Compound	System	Method	Remark	Grafting density that minimizes the energy per molecule (candidates 3.19 and 3.99) [molecules/nm²]
clean RuAl(110)	ordered monolayer of the carboxylic acid C8H8O2 (R-COOH → RCOO* + ½ H2, R = benzyl)	r²SCAN+rVV10 on rev-vdW-DF2 geometries	this kind of calculation missed its lab check; r2SCAN+rVV10's magnetism here may be an artefact; at one density or more, a ring has leant over, and binds through its carbons	3.19